Computed values

r2SCAN+rVV10 run on tetragonal Ti4O5 (100)/h-YInO3 (10-10) stack finished: shortest interatomic distance across the interface = 1.76 angstrom, dipole potential step across the interface = -0.49 eV